Within r2SCAN with the coupling to phonons, LiZnAl2 (space group P4/mmm) is found to have a r2SCAN Sommerfeld coefficient of 3.63 mJ/(mol K²).
Within a learned potential, which relaxed it where DFT didn't, B₂MoTi₄ (space group Cmmm) is found to have a MLFF-relaxed volume of 13.06 A^3/atom, a formation energy (MLIP relaxation, no DFT) of -0.439 eV per atom and an energy above the hull after geometry optimization with a machine-learning force field alone of 54 meV/atom.
NbH (space group Fm-3m) was studied in GGA-PBE, where its mass per unit volume equals 7.73 g/cm3, its energy above the lowest-energy combination of other phases equals 83 meV/atom, its atomisation energy per atom equals 4.75 eV per atom and its Fermi-level density of states equals 0.71 per eV per atom. When NbH (phase not stated) is measured, the density is 7.6 g/cm³.
Within strained cells' stresses (r2SCAN), Cu3TaPdTe4 (space group P-43m) (temperature: 300, bands: hse06, carriers: electrons, doping: 19) is found to have a longitudinal elastic constant supplied to AMSET of 100 GPa.